potassium calcium iron phosphide (KCaFe4P4) (P4/mmm)
functional: PBEsol
bulk modulus: 76 GPa

Y4BBr5 (C2/m)
functional: r²SCAN
bulk modulus: 31 GPa

ZrTi3N4 (Cmmm)
functional: r²SCAN
bulk modulus: 282 GPa

lanthanum vanadium oxide (LaV3O9) (C222_1)
functional: r²SCAN
bulk modulus: 39 GPa

TlPrS2 (R-3m)
functional: r²SCAN+rVV10
bulk modulus: 48 GPa

Ta-Ru compound TaRu2 (Pnma)
functional: r²SCAN
bulk modulus: 281 GPa

lanthanum magnesium palladium silicide (LaMgPdSi2) (I-4m2)
functional: r²SCAN
bulk modulus: 98 GPa

erbium titanium germanide (ErTiGe) (P4/nmm)
functional: r²SCAN
bulk modulus: 96 GPa